Simulation summary

Cu3PdCa2Sb4 (P-4m2, tetragonal) by DFT-r2SCAN → states at Fermi level with spin-orbit coupling 0.34 per eV per atom
Mn7SbP12O48 (P1, triclinic) by r2SCAN+U → nearest neighbours (P–O) 1.51 Å, nearest neighbours (Mn–O) 1.85 Å, nearest neighbours (Sb–O) 1.93 Å
Pd9CoMg2 (P4/mmm, tetragonal) by r2SCAN + spin-orbit coupling → orbital moments (spins along c, Co) 0.080 μB, orbital moments (spins along a, Co) 0.079 μB
PdS2O7 (P2_1/c, monoclinic) by DFT-r2SCAN → hole mass (at 2° from a) 3.6 m_e, hole mass (along b) 6.9 m_e, hole mass (at 2° from the normal to the ab plane) 30 m_e
rutile VO2 (P42/mnm) by r2SCAN+U shifted to the HSE06 gap → calculated onset above band gap 0.24 eV, onset of direct absorption at 10 per μm 2.49 eV, direct absorption at 589 nm 0.00 per μm, efficiency of an ideal solar cell 0.5 μm thick by direct absorption 16.7 %
Pd2RhY3 (P4/mmm, tetragonal) by DFT-r2SCAN → absorption of a small sphere in water (400 to 700 nm) 29 μm²/μm³, absorption of a small sphere in water (700 to 1350 nm) 7.2 μm²/μm³
AuZnF5 (P-1, triclinic) by DFT-r2SCAN → bulk modulus 39 GPa
Zn(IO3)2·2H2O (P-1, triclinic) by r2SCAN+rVV10 → mean electron mass 1.00 m_e
MgSn2 (R-3m) by DFT-r2SCAN → states at Fermi level with spin-orbit coupling 0.30 per eV per atom
Pt2CaB2C (I4/mmm, tetragonal) by DFT-r2SCAN → interband ε2 (3 eV) 14, interband ε2 (5 eV) 5.6
HAsO3 (P21/c) by r2SCAN+rVV10 → energy of formation -1.19 eV/atom
NiEuGe3 (I4mm, tetragonal) by DFT-r2SCAN → electrons per atom (filled shells, Ge 4s) 1.4, band centre from the Fermi level (filled shells, Ge 4s) -8.63 eV, electrons per atom (filled shells, Ge 4p) 2.6, band centre from the Fermi level (filled shells, Ge 4p) -3.56 eV
GaAuRh2 (P4/mmm, tetragonal) by DFT-r2SCAN → calculated band gap 0.00 eV
Sn2PaCs3Te6 (C2/m, monoclinic) by r2SCAN+rVV10 → band centre from the valence band top (filled shells, Sn 5s) -5.52 eV, electrons per atom (filled shells, Sn 5p) 1.8, electrons per atom (filled shells, Te 5s) 1.7, band centre from the valence band top (filled shells, Te 5s) -10.51 eV, electrons per atom (filled shells, Te 5p) 4.6, band centre from the valence band top (filled shells, Te 5p) -1.88 eV
Al3ReCe2 (P6_3/mmc, hexagonal) by DFT-r2SCAN → plasma frequency 1.77 eV, rms Fermi velocity 1.94 ×10⁵ m/s, resistivity times mean free path 34.8 ×10⁻¹⁶ Ω m², lowest plasma frequency 1.46 eV, highest plasma frequency 1.90 eV, resistivity times mean free path along best axis 30.3 ×10⁻¹⁶ Ω m²
In3PdY2 (Pmm2, orthorhombic) by DFT-r2SCAN → field gradient Vzz (Pd) 12.2 ×10²¹ V/m², field gradient's asymmetry (Pd) 0.30, quadrupole coupling size (Pd) 194 MHz, highest NQR line (Pd) 57.3 MHz